Simulation summary

Crystal & Case & Method & Remark & Result \\
\hline
the aqueous oxidation of the Si-Si bond of Si(OH)3-SiH2BH3⁻ (a cluster model of boron-doped silicon) by H2O2 & 3 further explicit waters, etchant at 1 mol/L, multistep oxidation & PBE0-D3(BJ)/SMD//B3LYP-D4 & this method missed its lab check; the change with temperature is unreliable; a lower path may exist & log10 of the Eyring rate per bond in s⁻¹ (80 °C, 1 mol/L of etchant) -5.1 \\
isolated Re atom on suspended pristine graphene & - & rev-vdW-DF2 on r²SCAN+rVV10 geometries & not checked against measurements; assumes that the spin changes freely & barrier to pass through the sheet from where it lands 5.16 eV \\